CdS$_2$Zn (space group I-42d, No. 122) / HSEsol / magnetization M 0.00 Bohr magnetons per atom
Cs2Pb2O3 (space group I213) / r2SCAN+rVV10 / magnetization M 0.00 Bohr magnetons per atom
tetragonal Na3CoO4 (space group I-42m, #121) / DFT-PBE / magnetization M 0.00 Bohr magnetons per atom
BaRu$_2$Sn$_2$ (space group Fddd, No. 70) / DFT (r2SCAN) / magnetization M 0.00 Bohr magnetons per atom
BHf$_3$In (space group Pm-3m, No. 221) / DFT (r2SCAN) / magnetization M 0.00 Bohr magnetons per atom
BiHfTaS6 (space group R3) / DFT (r2SCAN) / magnetization M 0.00 Bohr magnetons per atom
Fe$_4$LaSi$_{12}$ (space group Im-3, No. 204) / DFT (r2SCAN) (remark: the magnetic order is undecided) / magnetization M 0.00 Bohr magnetons per atom
Cs$_2$KSb (space group F-43m, No. 216) / DFT (r2SCAN) / magnetization M 0.00 Bohr magnetons per atom